| formula | system | theory | remark | result |
|---|---|---|---|---|
| MoO₂Cl₂* → MoOCl₂* + O* on Mo(321) | - | optB88-vdW//rev-vdW-DF2 | this method puts whole depositions too far uphill | reaction energy with each species adsorbed separately -0.35 eV |
| non-crystalline SiO₂ with 4.1 surface OH per nm² | reaction O-H* + O-SiPh(OMe)2* → (O)2SiPh(OMe)* + MeOH (later ligand exchange; following O-H* + SiPh(OMe)3 → O-SiPh(OMe)2* + MeOH; the grafted Si is bonded to one O of the surface), cell cross-section 1.45 nm² parallel to the surface | ωB97M-V//r²SCAN+rVV10 | not checked against measurements; one patch of a glass that a learned potential made | ΔEr at the best site identified, products at infinite separation 0.80 eV |
| clean Ru(0001) | reaction [C6H15O3Si]* + Ru(EtCp)2 → EtCp* + [C6H15O3Si]Ru(EtCp)* (Ru(EtCp)2 = bis(ethylcyclopentadienyl)ruthenium) at a full inhibitor layer of trimethoxy(propyl)silane (bound by Si(nPr)(OMe)3 → SiC6H15O3* + ½ H2; 1.9 per nm²), cell footprint 1.57 nm² | r²SCAN+rVV10 | not checked against measurements | ΔEr for forming the adsorbed products from the non-interacting reactants 2.03 eV |
| clean W(110) | reaction benzotriazole → C6H4N3* + H* (by C-H scission), cell footprint 1.13 nm² | rev-vdW-DF2//r²SCAN+rVV10 | not checked against measurements | ΔEr for forming the adsorbed products from the non-interacting reactants -4.01 eV |
| splitting of adsorbed HN(CH₃)₂ into adsorbed N(CH₃)₂ and one hydrogen adatom on the silicon-terminated (101̄1) plane of hexagonal MoSi₂ | - | optB88-vdW//rev-vdW-DF2 | not checked against measurements | reaction energy with each species adsorbed separately -0.25 eV |
| CCO* dissociation into CO* and C* on Ir(111) | - | rev-vdW-DF2 | not checked against measurements | reaction energy with each species adsorbed separately -0.76 eV |
| formation of SiCl* and an adsorbed iodine atom from SiClI* on silicon-terminated C49-type TiSi₂(021) (Miller indices for a < c < b) | - | RPBE//rev-vdW-DF2 | not checked against measurements | reaction energy with each species adsorbed separately -0.70 eV |
| non-crystalline HfO₂ with 6.7 surface OH groups per square nanometer | reaction Hf(NEtMe)4 → HfC12H32N4(H)* (in which the surface's O-H bond parts, with what it took from the surface in brackets; Hf(NEtMe)4 = tetrakis(ethylmethylamido)hafnium) at a full inhibitor layer of acetylacetone (enol) (bound by Hacac + OH* → C5H7O2* + H2O; 3.3 per nm²), cell footprint 1.19 nm² | HSE06-D3(BJ)//r²SCAN+rVV10 | not checked against measurements; a product has no bond to the surface, and might desorb; one patch of a glass that a learned potential made | ΔEr for forming the adsorbed products from the non-interacting reactants 0.61 eV |